{"compound": "Ti₆FeGe₂", "space_group": "P6̄2m", "method": "HSE06", "mean density of states in a window of roughly ±0.4 eV centred on EF [states/eV per atom]": 0.684}
{"compound": "FeRh₂Pt", "space_group": "P4/mmm", "method": "PBEsol", "mean density of states in a window of roughly ±0.4 eV centred on EF [states/eV per atom]": 0.989, "spin polarisation in the vicinity of the Fermi level [%]": 6.61, "largest local magnetic moment (spin contribution) [Bohr magnetons]": 3.121}
{"compound": "LaSc₂Rh₉", "space_group": "C2/m", "system": "substitutional nickel impurity at the rhodium site (12-fold site), on 1 of 27 sublattice sites", "method": "N12", "mean density of states in a window of roughly ±0.4 eV centred on EF [states/eV per atom]": 1.026}
{"compound": "Ca2Mg5As3N2", "space_group": "I4/mmm", "system": "neutral Ca vacancy, 24-atom cell", "method": "r2SCAN", "mean density of states in a window of roughly ±0.4 eV centred on EF [states/eV per atom]": 0.571}
{"compound": "BaCaPb4", "space_group": "Pnma", "method": "HSE06", "mean density of states in a window of roughly ±0.4 eV centred on EF [states/eV per atom]": 0.410}
{"compound": "ScPtAl", "space_group": "Pnma", "system": "neutral aluminum self-interstitial, supercell of 24 atoms", "method": "rSCAN", "mean density of states in a window of roughly ±0.4 eV centred on EF [states/eV per atom]": 0.480}
{"compound": "TaMoSe₄", "space_group": "Pmma", "system": "substitutional sulfur impurity at the selenium site (next to 2 Mo and 1 Ta), on 1 of 16 sublattice sites", "method": "BEEF-vdW", "mean density of states in a window of roughly ±0.4 eV centred on EF [states/eV per atom]": 0.561}
{"compound": "Hf₂TiNbSi₈", "space_group": "C222", "system": "neutral niobium-on-hafnium antisite defect, supercell of 36 atoms", "method": "r2SCAN", "mean density of states in a window of roughly ±0.4 eV centred on EF [states/eV per atom]": 0.242}